DFT results

| Formula | Symmetry | Case | Theory | Result |
|---|---|---|---|---|
| orthorhombic ordered K₀.₂₅Rb₀.₂₅Li₀.₅I | Amm2 | - | DFT (PBEsol) | me* 0.32 m_0 |
| rhombohedral Au₂CuSn | R3m | - | HISS | DOS within ~0.2 eV of EF 0.249 states/eV per atom; average band velocity magnitude at EF 12.78 10⁵ m/s |
| CaAl2S4 | Cccm | - | DFT (PBEsol) | low-frequency dielectric constant 10.2 |
| orthorhombic Co₄HfNbSi₄ | Cmmm | ε_[100] = +1.6%, uniaxial | r2SCAN meta-GGA | longest center-to-vertex distance in the Si coordination polyhedron 2.324 angstrom; average transverse strain -0.347 % |